Calculated properties

| Formula | Space group | System | Functional | Total magnetic moment per atom [Bohr magnetons per atom] |
|---|---|---|---|---|
| Co2PtPd | Cmmm, orthorhombic | -1% uniaxial strain along [001] | GGA-PBE | 1.13 |
| Ti2I3Br3 | Pm, monoclinic | on the lattice of Zr2I3Br3 | PBE+D3(BJ) | 0.11 |